Calculated properties

When ordered Cd0.5Hg0.5S (P-4m2) is calculated with DFT-PBEsol, the density is 6.238 g/cm³, the mean distance to the nearest neighbour is 2.528 Å, the lattice constant a is 4.146 Å, the lattice constant c is 5.842 Å and the mean distance from the S site to its 4 nearest neighbours is 2.536 Å. We ran PBE+D3(BJ) on Ba2SrSnH8 (P4mm) and found that its density is 4.434 g/cm³, its mean distance to the nearest neighbour is 2.296 Å, its lattice constant a is 4.328 Å, its lattice constant c is 9.776 Å and its mean distance from the Sr site to its 5 nearest neighbours is 2.356 Å. When SnCdO2 (Cm) is calculated with rVV10, the density is 6.573 g/cm³, the mean distance to the nearest neighbour is 2.203 Å, the lattice constant a is 5.340 Å, the lattice constant b is 4.800 Å, the lattice constant c is 10.40 Å and the β of the conventional cell is 94.44 °. We ran DFT-PBE on NbTiSi2 (Pmmm) and found that its density is 5.345 g/cm³, its mean distance to the nearest neighbour is 2.604 Å, its lattice constant a is 3.584 Å, its lattice constant b is 3.779 Å, its lattice constant c is 4.517 Å and its mean distance from the Nb site to its 12 nearest neighbours is 2.811 Å. We ran DFT-PBE on Ti3SnS8 (P-4m2) and found that its density is 3.683 g/cm³, its mean distance to the nearest neighbour is 2.431 Å, its lattice constant a is 4.249 Å, its lattice constant c is 12.96 Å and its mean distance from the Ti site to its 4 nearest neighbours is 2.401 Å. When ScAl5N6 (R32) is calculated with DFT-PBE, the density is 3.462 g/cm³, the mean distance to the nearest neighbour is 1.932 Å, the lattice constant a is 5.863 Å, the lattice constant c is 12.76 Å and the mean distance from the Sc site to its 5 nearest neighbours is 2.119 Å. When NbSi3C2Ge2 (P3m1) is calculated with rVV10, the density is 4.595 g/cm³, the mean distance to the nearest neighbour is 2.157 Å, the lattice constant a is 3.045 Å, the lattice constant c is 15.60 Å and the mean distance from the Nb site to its first shell of neighbours is 2.136 Å. We ran DFT-PBEsol on Sr2LaNbO6 (P4/mmm) and found that its density is 5.279 g/cm³, its mean distance to the nearest neighbour is 2.241 Å, its lattice constant a is 4.292 Å, its lattice constant c is 8.589 Å and its mean distance from the La site to its 6 nearest neighbours is 2.232 Å. We ran r²SCAN+rVV10 on Al2NI (P-6m2) and found that its density is 3.913 g/cm³, its mean distance to the nearest neighbour is 2.399 Å, its lattice constant a is 3.203 Å, its lattice constant c is 18.62 Å and its mean distance from the Al site to its first shell of neighbours is 2.089 Å. When rock-salt tin selenide (Fm-3m) is calculated with DFT-PBEsol, the density is 6.260 g/cm³, the mean distance to the nearest neighbour is 2.971 Å, the lattice constant a is 5.942 Å and the mean distance from the Sn site to its 6 nearest neighbours is 2.971 Å. Experimentally, it has a = 6.02 Å (cF8). Experimentally, SnSe (Pnma) has a density of 6.18 g/cm³ (theoretical (fully dense) density). We ran DFT-PBEsol on NbSi3C4 (P3m1) and found that its density is 4.147 g/cm³, its mean distance to the nearest neighbour is 1.915 Å, its lattice constant a is 3.139 Å, its lattice constant c is 10.57 Å and its mean distance from the Nb site to its 4 nearest neighbours is 2.067 Å. When Ta3VS10 (Pm) is calculated with DFT-PBEsol, the density is 4.107 g/cm³, the mean distance to the nearest neighbour is 2.216 Å, the lattice constant a is 5.755 Å, the lattice constant b is 4.486 Å, the lattice constant c is 14.32 Å and the β of the conventional cell is 90.15 °. When cadmium telluride ((001) in-plane biaxial strain of +1.2%) is calculated with DFT-PBE, the density is 5.452 g/cm³, the mean distance to the nearest neighbour is 2.874 Å, the shortest distance from Cd to its first shell of neighbours is 2.874 Å, the longest distance from Cd to its first shell of neighbours is 2.874 Å and the strain normal to the (001) plane is -1.571 %. In experiments on unstrained CdTe (F-43m), the density is 5.85 g/cm³ (300 K). When fcc titanium is calculated with DFT-PBE, the density is 4.599 g/cm³, the mean distance to the nearest neighbour is 2.902 Å, the lattice constant a is 4.104 Å and the mean distance from the Ti site to its 12 nearest neighbours is 2.902 Å. Experiment gives Ti (fcc, Fm-3m) a = 4.116 Å (film, nanostructure, nanocrystalline, ECR plasma sputtered on NaCl, X-ray and electron diffraction). Experiment gives Ti (hexagonal, P63/mmc) a density of 4.54 g/cm³. When WCo3PtPd3 (P-4m2) is calculated with DFT-PBEsol, the density is 13.85 g/cm³, the mean distance to the nearest neighbour is 2.580 Å, the lattice constant a is 3.733 Å, the lattice constant c is 7.526 Å and the mean distance from the Pd site to its 12 nearest neighbours is 2.667 Å. We ran rev-vdW-DF2 on SnWS4 (P3m1) and found that its density is 5.806 g/cm³, its mean distance to the nearest neighbour is 2.501 Å, its lattice constant a is 3.472 Å, its lattice constant c is 11.80 Å and its mean distance from the W site to its 6 nearest neighbours is 2.464 Å. When Y2Mg3Ag5 (Amm2) is calculated with DFT-r2SCAN, the density is 5.940 g/cm³, the mean distance to the nearest neighbour is 2.750 Å, the lattice constant a is 6.166 Å, the lattice constant b is 6.626 Å, the lattice constant c is 10.81 Å and the mean distance from the Ag site to its first shell of neighbours is 2.798 Å. When BaSr2Sn3O9 (P-3m1) is calculated with DFT-PBE, the density is 6.385 g/cm³, the mean distance to the nearest neighbour is 2.223 Å, the lattice constant a is 5.842 Å, the lattice constant c is 7.150 Å and the mean distance from the Sn site to its 6 nearest neighbours is 2.065 Å. We ran DFT-PBE on HfSnO4 (Cmmm) and found that its density is 7.861 g/cm³, its mean distance to the nearest neighbour is 2.093 Å, its lattice constant a is 6.853 Å, its lattice constant b is 6.903 Å, its lattice constant c is 3.226 Å and its mean distance from the Hf site to its 6 nearest neighbours is 2.101 Å. We ran DFT (LDA) on RuPtGa2 (P4/mmm) and found that its density is 13.28 g/cm³, its mean distance to the nearest neighbour is 2.584 Å, its lattice constant a is 3.047 Å, its lattice constant c is 5.868 Å and its mean distance from the Pt site to its 14 nearest neighbours is 2.807 Å. When KLaHf2O6 (Pmm2) is calculated with DFT-PBE, the density is 7.425 g/cm³, the mean distance to the nearest neighbour is 2.191 Å, the lattice constant a is 4.111 Å, the lattice constant b is 8.297 Å, the lattice constant c is 4.138 Å and the mean distance from the La site to its 4 nearest neighbours is 2.590 Å. When GeSc2S2Te2 (R3m) is calculated with rev-vdW-DF2, the density is 4.347 g/cm³, the mean distance to the nearest neighbour is 2.623 Å, the lattice constant a is 3.715 Å, the lattice constant c is 46.21 Å and the mean distance from the Sc site to its 6 nearest neighbours is 3.163 Å. We ran DFT-PBEsol on ordered Sc0.6Al0.4N (I4/mmm) and found that its density is 4.225 g/cm³, its mean distance to the nearest neighbour is 2.042 Å, its lattice constant a is 3.091 Å, its lattice constant c is 21.29 Å and its mean distance from the Al site to its 6 nearest neighbours is 2.120 Å. When TaHfN2 (P4/mmm) is calculated with DFT (LDA), the density is 15.09 g/cm³, the mean distance to the nearest neighbour is 2.199 Å, the lattice constant a is 3.114 Å, the lattice constant c is 4.398 Å and the mean distance from the Hf site to its 6 nearest neighbours is 2.201 Å.